Within HSE06 ΔSCF on r²SCAN+rVV10 geometries, a C atom (in CH3; bonded to 3 H, and to Si of the surface; one of 3 alike) of reacted AlMe3 (split into Al (on N) and 3 × CH3 (on Si)) on pristine (0001) facet of β-phase Si$_3$N$_4$ (coverage 0.67 per nm²) (remark: not checked against measurements; the surface is metastable, as it has a lower form; other products may be lower) is found to have a ΔBE(C 1s) vs. C bonded to 3 H and Al in AlMe3(g) of -0.04 eV.
A C atom (bonded to 3 H and Si; one of 3 alike) of intact adsorbed SiMe3Cl on bare m-HfO$_2$($\bar{1}$11) surface (coverage 0.76 per nm²) was studied in HSE06 ΔSCF on r²SCAN+rVV10 geometries (remark: not checked against measurements; at best metastable, as a reacted form is lower), where its C 1s CLS (ref.: C bonded to 3 H and 1 Si in gas-phase TMSCl) equals 0.10 eV.